Computed values

WGeSi (I4mm), (110) surface, 9.3 Å film; DFT (PBE); density of states at the Fermi level 0.616 states/eV per atom
Ni (Fm-3m), (001) surface, 21.1 Å film; DFT (PBE) (remark: doubtful); density of states at the Fermi level 1.753 states/eV per atom